S at the O position complexed with an interstitial F atom in α-quartz SiO2 (P3221, no. 154) (lowest formation energy configuration for each q) was studied in HSE (remark: the supercell may bias an open shell's anisotropy; not checked against measurements), where its P_min (q = 0), lowest principal value of the elastic dipole tensor P_ij (P > 0 for expansion) equals 2.1 eV, its second-largest principal component of the elastic dipole tensor for charge state 0 (positive if the defect expands the lattice) equals 6.7 eV and its largest principal value of the elastic dipole tensor in charge state 0 (positive for lattice expansion) equals 15.0 eV.
Within HSE, Ga at the In position complexed with N at the O position in bixbyite In2O3 (Ia-3, no. 206) (lowest formation energy configuration for each q) (remark: not checked against measurements) is found to have a min eig(P_ij), elastic dipole tensor, q = -1, E_F − E_VBM = 0 (positive for expansion) of -6.1 eV, a median eigenvalue of P_ij for q = -1 and E_F = E_v (positive = lattice expansion) of -5.4 eV and a largest principal value of the elastic dipole tensor in charge state -1 with the Fermi level at the VBM (positive for lattice expansion) of -4.0 eV.
Within HSE, Si on B's site next to Si on B's site in cubic BAs (F-43m) (in its lowest form at each charge) (remark: the pair may not be bound; not checked against measurements) is found to have a min eig(P_ij), elastic dipole tensor, q = +1, E_F − E_VBM = 0 (positive for expansion) of 20.2 eV, a median eigenvalue of P_ij for q = +1 and E_F = E_v (positive = lattice expansion) of 26.2 eV and a largest principal value of the elastic dipole tensor in charge state +1 with the Fermi level at the VBM (positive for lattice expansion) of 26.6 eV.
Within HSE, N at the O position complexed with Y at the Al position in α-Al2O3 (lowest formation energy configuration for each q) (remark: the supercell may bias an open shell's anisotropy; not checked against measurements) is found to have a P_min (q = 0), lowest principal value of the elastic dipole tensor P_ij (P > 0 for expansion) of 17.9 eV, a second-largest principal component of the elastic dipole tensor for charge state 0 (positive if the defect expands the lattice) of 28.3 eV and a largest principal value of the elastic dipole tensor in charge state 0 (positive for lattice expansion) of 28.8 eV.
Ga at the Si position complexed with a C vacancy defect in 4H-SiC (lowest formation energy configuration for each q) was studied in HSE (remark: not checked against measurements), where its min eig(P_ij), elastic dipole tensor, q = +1, E_F − E_VBM = 0 (positive for expansion) equals 0.8 eV, its median eigenvalue of P_ij for q = +1 and E_F = E_v (positive = lattice expansion) equals 3.4 eV and its largest principal value of the elastic dipole tensor in charge state +1 with the Fermi level at the VBM (positive for lattice expansion) equals 4.7 eV.
Sn on Hf's site next to W on Hf's site in monoclinic HfO2 (P21/c) (in its lowest form at each charge) was studied in r²SCAN (remark: the supercell may bias an open shell's anisotropy; not checked against measurements), where its P_min (q = 0), lowest principal value of the elastic dipole tensor P_ij (P > 0 for expansion) equals -5.6 eV, its second-largest principal component of the elastic dipole tensor for charge state 0 (positive if the defect expands the lattice) equals -2.6 eV and its largest principal value of the elastic dipole tensor in charge state 0 (positive for lattice expansion) equals -1.6 eV.
Within r²SCAN, C at the N position complexed with Zn at the Al position in AlN (lowest formation energy configuration for each q) (remark: not checked against measurements) is found to have a min eig(P_ij), elastic dipole tensor, q = -1, E_F − E_VBM = 0 (positive for expansion) of -0.5 eV, a median eigenvalue of P_ij for q = -1 and E_F = E_v (positive = lattice expansion) of 15.3 eV and a largest principal value of the elastic dipole tensor in charge state -1 with the Fermi level at the VBM (positive for lattice expansion) of 15.3 eV.
Within HSEsol, Ca on Y's site next to Zr on Y's site in cubic Y2O3 (Ia-3) (in its lowest form at each charge) (remark: the supercell may bias an open shell's anisotropy; not checked against measurements) is found to have a min eig(P_ij), elastic dipole tensor, q = +1, E_F − E_VBM = 0 (positive for expansion) of -6.2 eV, a median eigenvalue of P_ij for q = +1 and E_F = E_v (positive = lattice expansion) of -3.2 eV and a largest principal value of the elastic dipole tensor in charge state +1 with the Fermi level at the VBM (positive for lattice expansion) of -2.3 eV.